{"compound": "orthorhombic Cu2GeTe3(010) on orthorhombic RuP2(101)", "method": "r²SCAN+rVV10", "remark": "this method failed a lab check: work of separation", "interface separation energy [J m⁻²]": 1.20}
{"compound": "R-3m As(0001) on P-43m Cu3NbSe4(110)", "method": "r²SCAN+rVV10", "minimum interfacial distance [Å]": 2.31, "interfacial dipole energy [eV]": -0.25}
{"compound": "hexagonal MoTe2(0001) on tetragonal HgCdTe2(112) [zincblende (110)]", "method": "r²SCAN+rVV10", "interface separation energy [J m⁻²]": 0.21, "minimum interfacial distance [Å]": 3.58, "interfacial dipole energy [eV]": -0.02}
{"compound": "Mo dopant on the interfacial Pt site of the PtSi(001)/Si(001) contact", "system": "0.84×10¹⁴ cm⁻²", "method": "r2SCAN", "remark": "the Fermi level reaches a band edge; an idealized interface; this method failed its lab check", "n-type Schottky barrier ΦBn [eV]": 0.67, "ΦBp [eV]": 0.11}
{"compound": "tetragonal Zr5Te4(100)/C-type Gd2O3(110) contact", "method": "r²SCAN+rVV10 with HSE06 band edges", "remark": "this method failed a lab check: a barrier's change between two metals on one substrate; 4f levels left out", "Schottky barrier height for electrons [eV]": 1.22, "Schottky barrier height for holes [eV]": 4.17}
{"compound": "I-4 Ni3P(101) on P212121 GeF2(101)", "method": "r²SCAN+rVV10", "minimum interfacial distance [Å]": 1.97, "interfacial dipole energy [eV]": 0.05}
{"compound": "cubic GaAs(110)/cubic LaP(100) interface", "method": "r²SCAN+rVV10 with HSE06 band edges", "valence band offset ΔEv (positive if lower in LaP) [eV]": -0.36, "conduction band offset ΔEc (positive if lower in LaP) [eV]": 0.88}
{"compound": "Ba0.5Pb0.5Zr0.25Ti0.75O3/K0.5Ag0.5SbO3 (substrate: SrTiO3(001))", "method": "a dielectric-dependent hybrid + SOC", "remark": "this method failed a lab check: barrier for electrons", "conduction band offset ΔEc (positive if lower in Ba0.5Pb0.5Zr0.25Ti0.75O3) [eV]": -1.737}
{"compound": "tetragonal CuInSe2(101)/tetragonal CdGeAs2(101) interface, lattice match 2", "method": "r²SCAN+rVV10", "remark": "this method missed its lab check", "valence band offset ΔEv (positive if lower in CdGeAs2) [eV]": -0.26, "conduction band offset ΔEc (positive if lower in CdGeAs2) [eV]": -0.37}
{"compound": "hexagonal Cr2AlC(0001) on rhombohedral BaSnF6(11-20)", "method": "r²SCAN+rVV10", "remark": "this method failed a lab check: work of separation", "interface separation energy [J m⁻²]": 1.45}
{"compound": "CsCl-type LiTl(110)/cubic La2Hf2O7(110) contact", "method": "r²SCAN+rVV10 with HSE06 band edges", "remark": "this method failed a lab check: a barrier's change between two metals on one substrate", "Schottky barrier height for electrons [eV]": 1.59, "Schottky barrier height for holes [eV]": 4.32}
{"compound": "cubic LaAlO3(110) (distorted by relaxation) on cubic RuAl(110)", "method": "r²SCAN+rVV10", "remark": "this method missed its lab check", "film's through-thickness static dielectric constant κ": 27.0}